Calculated properties

Within PBE, ordered In<sub>1.5</sub>Al<sub>0.5</sub>O<sub>3</sub> (Cm) (remark: doubtful) is found to have a reciprocal of the direction-averaged inverse hole effective mass of 2.027 mₑ.

The (110) surface of Mn2PdNi (P4/mmm) (8.1 Å film) was studied in PET-OMat-S (machine-learned potential), where its surface formation energy equals 1.59 J m⁻².

Within PBEsol, Nb<sub>2</sub>P<sub>2</sub>SeS (Imm2) is found to have a DOS within ~0.4 eV of E<sub>F</sub> of 0.500 states/eV per atom and an E<sub>mix</sub> (ref. NbPSe and NbPS, both Immm) of 15.14 meV per atom.

Within r2SCAN, a substitutional Nb impurity at the Ta site in a sheet of TaIrTe<sub>4</sub> (tantalum iridium tetratelluride) (Nb doping level: 25%) is found to have a thickness t measured between outermost atomic centres of 4.001 Å, a mean distance between the dopant and its 8 nearest neighbours of 2.892 Å and a per-atom area change ΔA/A<sub>0</sub> of -0.047 %.

Within PBE+D3(BJ), ordered Sb<sub>2</sub>S<sub>1.5</sub>Se<sub>1.5</sub> (Pm) is found to have an a of 11.14 Å, a lattice constant b of 3.917 Å and a unit cell dimension c of 11.43 Å.

The (10-10) surface of Cr<sub>3</sub>NiSb<sub>4</sub> (P-3m1) (3.4 Å thin film) was studied in PBEsol, where its surface formation energy equals 1.02 J m⁻².

The (100) surface of MgTaNbO<sub>6</sub> (P-42<sub>1</sub>m) (9.5 Å thin film) was studied in PBEsol, where its VBM depth below vacuum equals 7.99 eV.

As measured, CoSi2 (Fm-3m) has a formation enthalpy of -24.6 kcal/mol (298 K). fluorite-type cobalt disilicide was studied in PBE (remark: doubtful: it includes the strain energy of another functional's geometry), where its enthalpy of formation equals -0.37 eV per atom.

Sc<sub>5</sub>GaN<sub>6</sub> (C2/m) was studied in PET-MAD-S 1.6+D3(BJ) (machine-learned potential), where its incompressibility equals 210 GPa.

I substituting for Te in CrSiTe3 (R-3) (1 in 18) was studied in LDA (remark: doubtful: the moment doesn't fit the electron count, so bands are partly filled on this k-mesh), where its theoretical HOMO-LUMO gap equals 0.000 eV.

Within LDA, TiGeO<sub>4</sub> (P6<sub>3</sub>mc) (remark: doubtful: the cell and its end members may not have kept one structure) is found to have an E<sub>mix</sub> (ref. TiO<sub>2</sub> and GeO<sub>2</sub>, both P63/mmc) of -62.35 meV per atom.

The (11-20) surface of TaSi2C3 (P3m1) (7.9 Å film) was studied in PET-OMat-S (machine-learned potential), where its surface formation energy equals 2.07 J m⁻².

Within PBE, the (100) surface of Rh3Ni2 (C2/m) (7.5 Å film) is found to have a magnetization M of 0.43 Bohr magnetons per atom.

Within optB88-vdW, beta-niobium subnitride is found to have a mean atomic volume of 13.6 Å3/atom.

Within AM05, BaAg<sub>2</sub>As<sub>2</sub> (I4/mmm) is found to have a DOS within ~0.4 eV of E<sub>F</sub> of 0.337 states/eV per atom.

Within PBE, the (11-20) surface of Sn4GeSeTe4 (R3m) (4.4 Å film) is found to have a mean distance to the closest neighbouring atom of 2.869 Å, a film thickness t from the outermost nuclear positions of 2.264 Å and a min. internuclear distance of 2.568 Å.